OsAl (Pm-3m), dissolved Ir, rich limits set by the pure elements or spontaneous vacancies, ignoring other compounds by PBEsol on r2SCAN geometries (remark: the same calculation in r2SCAN missed its lab check; this route is in doubt) → equilibrium activation energy of diffusion by Os vacancies, from its most stable site (Os-rich) 4.41 eV, equilibrium activation energy of diffusion by Al vacancies, from its most stable site (Os-rich) 8.42 eV, equilibrium activation energy of diffusion by Os vacancies, from its most stable site (Al-rich) 3.71 eV, equilibrium activation energy of diffusion by Al vacancies, from its most stable site (Al-rich) 10.54 eV